First-principles data

Task: estimate the DFT-r2SCAN result for the Mg_Si–S_C center in 4H-SiC (4H polytype, charge 0, on the Si site with 4 C at 1.88 to 1.89 Å and the C site with 4 Si at 1.89 Å) (remark: such values missed their lab check).
Answer: mean initial-state C 1s binding energy shift of 3 atoms at 2.4 Å from the defect centre, relative to the pristine crystal -1.28 eV, mean initial-state Si 2p binding energy shift of 3 atoms at 2.8 Å from the defect centre, relative to the pristine crystal 0.64 eV, mean initial-state C 1s binding energy shift of 4 atoms at 3.3 Å from the defect centre, relative to the pristine crystal 0.23 eV, mean initial-state Si 2p binding energy shift of 3 atoms at 3.7 Å from the defect centre, relative to the pristine crystal -0.31 eV, initial-state C 1s BE shift vs. pristine bulk (one atom, 3.8 Å from defect center) 0.08 eV and initial-state C 1s BE shift vs. pristine bulk (one atom, 4.2 Å from defect center) 0.32 eV